- Si(100)-(2×1) surface with every surface dimer terminated by one F per atom, etch step (*Si)GeF3 + *Si-F → *Si + *Si + GeF4(g) (GeF4 leaving, with a neighbour's F; once the site has reacted with 2 F2; Ge in place of the reacting Si atom), surface area of 1.18 nm² per cell: transition-state theory on HSE06-D3(BJ)//r²SCAN+rVV10 with a ωB97M-V cluster correction (remark: r2SCAN+rVV10 missed its lab check on barriers) log10 of the rate coefficient for barrier crossing in s⁻¹ at 25 °C -32.6, log10 of the rate coefficient for barrier crossing in s⁻¹ at 250 °C -12.7, log10 of the rate coefficient for barrier crossing in s⁻¹ at 600 °C -2.1